DFT results

Calculations on monoclinic CsSi3P2 [C2/m] with r2SCAN+rVV10 yield an E_f of -0.34 eV per atom.

Calculations on monoclinic AgAuSe4 [P2_1/m] with r2SCAN+rVV10 yield an E_f of -0.09 eV per atom.

With r²SCAN, we obtain for tetragonal CaZrSiS2 [P4/nmm] an E_f of -1.63 eV per atom.

With r2SCAN+U+rVV10, we obtain for triclinic Na7Fe9O18 [P-1] an E_f of -1.68 eV per atom.

Calculations on monoclinic K2MnAs2O6 [P2_1] with r2SCAN+U yield an E_f of -1.84 eV per atom.

With HSEsol, we obtain for triclinic Ba24AgIn15P32 [P1] (spin polarization neglected) an E_f of -0.92 eV per atom.

Calculations on orthorhombic Sr2Ag2SeSF2 [Pmma] with r2SCAN+rVV10 yield an E_f of -2.29 eV per atom.

Calculations on hexagonal Na4Mo3As3H [P6_3/m] with r2SCAN+rVV10 yield an E_f of -0.33 eV per atom.

With r²SCAN, we obtain for orthorhombic Th5Si4 [Pnma] an E_f of -0.67 eV per atom.

With r²SCAN, we obtain for clinoenstatite (MgSiO3) an E_f of -3.07 eV per atom. Experiment gives it a formation enthalpy of -1548.5 kJ/mol (clinoenstatite, 298 K).

With HSE06+D3, we obtain for tetragonal Be2GeSiP4 [I-42m] an E_f of -0.39 eV per atom.

Calculations on triclinic La8Mo8O35 [P-1] with r2SCAN+U yield an E_f of -2.77 eV per atom.